Simulation summary

Within B3LYP-D4/C-PCM, the first transition state in the aqueous cleavage of the Si-O bond of SiF3-OAl(OH)2(H2O) (a cluster model of a silicate of Al) by HF (3 further explicit waters, etchant at 1 mol/L, associative path; at this point: Si-F forms) is found to have a d(Si–O) for the bond to the leaving group of 1.569 angstrom, an imaginary frequency magnitude of 174 1/cm, a r(Si–F, forming) of 2.266 angstrom and an attack angle relative to the bond to the leaving group of 86 degrees.
the first transition state of H$_{3}$PO$_{4}$-mediated Si-O bond cleavage in water for Si(CH$_{3}$)F$_{2}$-OSiH$_{3}$, a cluster representing low-k organosilicate glass (OSG) (3 further explicit waters, etchant at 1 mol/L, associative path; at this point: Si-O forms) was studied in B3LYP-D4/C-PCM, where its d(Si–O) for the bond to the leaving group equals 1.643 angstrom, its imaginary frequency magnitude equals 111 1/cm, its r(Si–O, forming) equals 2.233 angstrom and its attack angle relative to the bond to the leaving group equals 85 degrees.
the second transition state in the aqueous cleavage of the Si-O bond of Si(OH)3-OSi(OH)3 (a cluster model of SiO2) by HF (6 further explicit waters, etchant at 1 mol/L, associative path; at this point: H transfer) was studied in B3LYP-D4/C-PCM, where its d(Si–O) for the bond to the leaving group equals 1.864 angstrom and its imaginary frequency magnitude equals 545 1/cm.
Within B3LYP-D4/C-PCM, TS2 (Si–O hydrolysis by H2O, SiGe model cluster SiH(GeH$_{3}$)$_{2}$-OH, aqueous phase) (3 further explicit waters, in pure water, associative path; at this point: Si-O breaks and 2 H transfers) is found to have a d(Si–O) for the bond to the leaving group of 1.810 angstrom and an imaginary frequency magnitude of 596 1/cm.
Within B3LYP-D4/C-PCM, the first transition state in the aqueous cleavage of the Si-O bond of SiF3-OH by water (helped by H3PO4) (3 further explicit waters, etchant at 1 mol/L, associative path; at this point: Si-O forms) is found to have a d(Si–O) for the bond to the leaving group of 1.619 angstrom, an imaginary frequency magnitude of 152 1/cm, a r(Si–O, forming) of 2.205 angstrom and an attack angle relative to the bond to the leaving group of 85 degrees.
Within B3LYP-D4/C-PCM, the second transition state in the aqueous cleavage of the Si-O bond of Si(OH)2-O in the ring Si(OH)2O(SiH2O) (a cluster model of strained SiO2) by H2PO4⁻ (3 further explicit waters, etchant at 1 mol/L, associative path; at this point: Si-O breaks) is found to have a d(Si–O) for the bond to the leaving group of 2.111 angstrom and an imaginary frequency magnitude of 143 1/cm.
the second intermediate in the aqueous cleavage of the Si-O bond of Si(OH)3-OH by H3PO4 (no further explicit waters, etchant at 1 mol/L, associative path; at this point: adduct) was studied in B3LYP-D4/C-PCM, where its d(Si–O) for the bond to the leaving group equals 2.029 angstrom.
Within B3LYP-D4/C-PCM, the second intermediate in the aqueous cleavage of the Si-O bond of Si(OH)3-OH by HF (6 further explicit waters, etchant at 1 mol/L, associative path; at this point: adduct) is found to have a d(Si–O) for the bond to the leaving group of 1.839 angstrom, a Si–F bond distance (new bond) of 1.714 angstrom and an angle of the new bond relative to the bond to the leaving group of 178 degrees.
the first transition state in the aqueous cleavage of the Si-O bond of Si(OSiH3)(CH3)2-OSiH3 (a cluster model of a low-k organosilicate) by OH⁻ with N(CH3)4⁺ (3 further explicit waters, etchant at 1 mol/L, its parts already together, associative path; at this point: Si-O forms) was studied in B3LYP-D4/C-PCM, where its d(Si–O) for the bond to the leaving group equals 1.669 angstrom, its imaginary frequency magnitude equals 108 1/cm, its r(Si–O, forming) equals 2.452 angstrom and its attack angle relative to the bond to the leaving group equals 82 degrees.
Within B3LYP-D4/C-PCM, transition state 2 of the aqueous-phase Si(OH)$_{3}$-OSiH$_{3}$ + H$_{3}$PO$_{4}$ reaction (Si–O scission, cluster model of SiO$_{2}$) (2 further explicit waters, etchant at 1 mol/L, associative path; at this point: H transfer) is found to have a d(Si–O) for the bond to the leaving group of 1.842 angstrom and an imaginary frequency magnitude of 570 1/cm.
the intermediate formed during Si–O scission of Si(OH)$_{2}$F-OSi(OH)$_{3}$ (SiO$_{2}$ model cluster) by HF$_{2}$⁻ in water (no further explicit waters, etchant at 1 mol/L, associative path; at this point: adduct) was studied in B3LYP-D4/C-PCM, where its d(Si–O) for the bond to the leaving group equals 1.669 angstrom.
Within B3LYP-D4/C-PCM, the intermediate in the aqueous cleavage of the Si-O bond of Si(CH3)(OH)2-OSiH3 (a cluster model of a low-k organosilicate) by H3PO4 (1 further explicit water, etchant at 1 mol/L, associative path; at this point: adduct) is found to have a d(Si–O) for the bond to the leaving group of 2.081 angstrom.